Task: estimate the DD-PBE0 on HSE06 geometries result for the complex formed by Y on the Hf site and H at an interstitial site (Y_Hf–H_i) in ferroelectric orthorhombic hafnium oxide (charge -1, spin 1/2, about C1 symmetry, nucleus: O with 4 Hf at 2.12 to 2.25 Å and 1 H at 2.32 Å, 2.32 Å from the atom with the most spin) (remark: this charge is never the stable one; the electron may be partly the host's own).
Answer: isotropic ¹⁷O hyperfine coupling a -18.8 MHz, axial ¹⁷O hyperfine coupling b (A∥ = a + 2b) -7.27 MHz, quadrupole coupling eQVzz/h of ¹⁷O -1.38 MHz and net spin on the atom (in its Voronoi cell) 0.043 electrons

Q: What does r2SCAN on HSE06 geometries give for Ta at an interstitial site (Ta_i) in corundum (alumina) (charge +1, spin 1, about S6 symmetry, nucleus: O with 4 Al at 1.82 to 1.98 Å, 4.48 Å from the atom with the most spin, mean of 6 alike) (remark: in a test radical the isotropic part was over 25% off the all-electron value)?
A: The isotropic ¹⁷O hyperfine coupling a is -0.61 MHz and the axial ¹⁷O hyperfine coupling b (A∥ = a + 2b) is -0.17 MHz.